Calculated properties

crystal; space group; case; method; result; expt.
PbUO₂F₄; P3̄m1; -; DFT (r2SCAN); formation energy -3.06 eV/atom; -
NaAlSe₂ (sodium aluminum selenide); I4/mcm; -; r²SCAN, of the electrons alone; "birefringence 0.191; refractive index 2.254"; -
LiCa; Pm-3m; -; DFT (LDA); formation energy 0.02 eV/atom; -
CaCd₂ intermetallic; Imma; -; DFT (r2SCAN); net magnetic moment 0.00 μB/atom; -
cubic CsGeI3; Pm-3m; temperature: 300; PET-MAD, anharmonic (SCPH), static frequency at 300 K (on a structure that the potential relaxed and DFT didn't); static frequency of the lowest optical mode at Γ at 300 K by SCPH in a learned potential -23 cm⁻¹; -
Pb4Er4HgTe11; C2/m; -; DFT (PBEsol); density 8.05 g/cm³; -
ZnTe; Cmcm; -; r²SCAN+rVV10; "density 6.60 g/cm³; energy above competing phases 271 meV/atom; cohesive energy 2.36 eV/atom; states at Fermi level 0.26 per eV per atom"; "ZnTe (F-43m): cohesive energy 109 kcal/mol; ZnTe (cubic, F-43m): density 5.636 g/cm³ (single crystal, 298 K)"
NaSbTeO₆; Imma; -; DFT (r2SCAN); volume 14.6 Å³/atom; -